Simulation summary

Q: What does ωB97X-D3(BJ) give for the gas-phase abstraction IrF6 + GeH3 → IrF5 + GeH3F (remark: a ground state's spin is unsure)?
A: The partial atomic charge (Hirshfeld) on Ir in product 1 is 0.84 e.